Calculations on TlS3Cl [R3m] with LDA yield a lowest ω_opt(Γ) (< 0 if imaginary) of -103.6 cm-1, an average ε_∞ of 6.623 and a direction-averaged n(0) of 2.574. With TM, we obtain for LaPd2Ga [R-3m] a N(E) within ~0.2 eV of E_F of 0.562 states/eV per atom and an average v_F of 5.311 10⁵ m/s. With MACE-MPA-0 (machine-learned potential), we obtain for Zn2SnSiN4 [I-4] (-2% (001) biaxial strain) a V/N of 12.0 A^3/atom. In the lab, Ta2C (P-3m1) shows a band gap of 0 eV (a metal, no gap). With AM05, we obtain for anti-CdI2-type Ta2C a calculated E_gap of 0.00 eV. Calculations on Cu2InAlSe4 [I-4] with HSE yield a lowest ω_opt(Γ) (< 0 if imaginary) of 59.70 cm-1. Calculations on MnSn [P6/mmm] with HSE (remark: doubtful) yield a lowest ω_opt(Γ) (< 0 if imaginary) of 59.98 cm-1. With LDA, we obtain for Al4AsTe3 [I4/mmm] a V/N of 22.4 A^3/atom. With r²SCAN, we obtain for HgZn3Se2Te2 [P3m1] a density ρ of 6.175 g cm⁻³, an average nearest-neighbor distance ⟨d_NN⟩ of 2.554 Å, a unit-cell edge length a of 4.227 Å, a unit-cell parameter c of 14.07 Å and an average of the 4 shortest interatomic distances from the Hg site of 2.736 Å. With HSE, we obtain for MgScCu2 [Fm-3m] a lowest ω_opt(Γ) (< 0 if imaginary) of 92.05 cm-1. With r²SCAN, we obtain for La5YO9 [P3m1] (remark: doubtful) an average electron effective mass of 1.46 mₑ. Calculations on InAlO3 [P21/m] with MACE-MPA-0 (machine-learned potential) yield a ΔH_f of -2.43 eV/atom. With SevenNet-l3i5 (machine-learned potential), we obtain for NaMgBN2 [I-4m2] (-2.25% uniaxial strain parallel to [001]) a strain-induced change in total energy of 1.437 meV/atom and an axial stress under uniaxial loading (tensile positive) of -1.315 GPa. Calculations on ZrTi2S5Se [Cm] with r2SCAN+rVV10 (remark: without LO-TO splitting) yield a highest optical phonon frequency at Γ of 365 cm-1. Calculations on SrCrF6 [R-3] with MVS yield a largest single-site spin moment (m_max) of 2.011 μB. Calculations on PbHg4Se4Te [I-4m2] with r²SCAN yield a calculated E_gap of 0.21 eV. Calculations on YCuSe2 [C2/m] with GGA-PBEsol (remark: doubtful) yield a static dielectric constant κ of 16.4.